DFT results

crystal, space group, case, functional, result
Ti2Hf3S4Se6, -, ultrathin sheet, rMS-RPBEl, electron affinity χ 5.1 eV
RbUO3, Pm-3m, "K substituting for Rb, 1 in 8", r2SCAN meta-GGA, substitution energy E_sub -0.1 eV